Compound, Space group, Case, Functional, Remark, Ionization potential [eV]
Ba2Ca2SbBiS, I4mm, "(100) surface, 10.4 Å film", PBEsol, -, 2.9
GaAlSe3, -, "neutral v_Se center (next to 2 Al and 1 Ga) in a sheet, 60-atom cell", HISS, doubtful, 6.3
orthorhombic ordered Sn0.5Si0.5O2 (010), Cmmm, 12.9 Å film, r2SCAN, -, 7.6
K2PbSeTe, P21/m, "(010) surface, 13.5 Å film", PBEsol, -, 4.0
tetragonal InGa2Al2N5 (110), I4mm, 6.4 Å film, HSE12, -, 5.0
monoclinic HgTl2SnI4 (010), C2/m, 11.6 Å film, TASK, -, 5.5
monoclinic lead hafnium oxide (110), C2/m, 7.5 Å film, HSE06, -, 5.8
monoclinic LiMgCl2Br (001), P2_1/m, 9.0 Å film, PBEsol, -, 7.8